Formula, Case, Functional, Remark, Result
gas-phase reaction PbBr3 → PbBr2 + Br, -, a collision-limit estimate on r2SCAN-D4//PBE0-D3(BJ), not checked against measurements, "maximum possible log10 k∞ at 200 °C, k∞ in s⁻¹ 4.9; maximum possible log10 k∞ at 300 °C, k∞ in s⁻¹ 6.9; maximum possible log10 k∞ at 400 °C, k∞ in s⁻¹ 8.3"
amorphous-phase Al3O3N, "one Ar atom, transition state at the bottleneck of one cell, in a ring of 6 Al, 1 N and 5 O atoms, centered 1.33 Å from the nearest atom of the unperturbed glass, shortest contact Ar–O 2.58 Å", r2SCAN+rVV10, a learned potential made the glass; bonds of the glass change; a lower path may be missing, highest harmonic eigenfrequency of the guest with the glass immobilised 260 cm⁻¹; harmonic wavenumber ν̃ of the 2nd highest guest mode in a rigid glass matrix 230 cm⁻¹